Calculated properties

The band of the Si-O stretch of O bonded to Hf and Si (mixed with the Si-O stretch of OH bonded to Si; one mode per cell) at the reacting site after the step O-Hf(OMe)3* → O-HfH(OMe)2* + H2C=O (earlier: Hf(OMe)4 monomer binds at O-H and loses OMe as MeOH) on α-cristobalite SiO2(101) with 4.9 single silanols per nm² (1.6 nm² cell) was studied in r2SCAN+rVV10 (remark: the product may have lower forms), where its average bond length for the stretching mode equals 1.612 Å, its Cartesian force constant of the bonded pair projected onto the bond axis equals 26.1 eV/Å² and its relative contribution of the named vibration to the band equals 46 %.